Simulation summary

Compound	Case	Theory	Remark	e²Qq/h of ¹¹⁵In [MHz]	N↑ − N↓ in the atom's Voronoi cell [electrons]
bixbyite indium oxide	Be substituting for In, charge 0, spin 1/2, on the In site with 6 O at a mean 2.19 Å, about C1 symmetry, nucleus: In with 6 O at 2.14 to 2.28 Å, 2.25 Å from the atom with the most spin	PBEsol on HSE06 geometries	a lower, rearranged state exists	167	-0.004